DFT results

r2SCAN, of the electrons alone run on Rb2Te2 (space group Pbam, No. 55) finished: birefringence = 0.726, refractive index = 2.359
DFT (PBEsol) run on AgAl2 (space group I4/mmm, No. 139), wavelength: 633, thickness: 10 finished: least plasma energy over polarisations = 9.24 eV, ratio of the second-greatest to the greatest of the three principal plasma energies = 1, reflectance at 633 nm = 75 %, plasmonic quality −ε1/ε2 at 633 nm = 0.96, lightness L* = 92, redness a* = -2